amorphous HfO$_{2}$ bearing 6.7 OH per nm², with adsorbed H$_{2}$Se, molecularly adsorbed at 0.84 per nm² by r2SCAN+rVV10 (remark: one small patch, and a learned potential made the glass) -> shortest Se_ads–Hf_surf bond distance 3.19 Å, largest change in d(Se–H) from the free to the adsorbed molecule 0.013 Å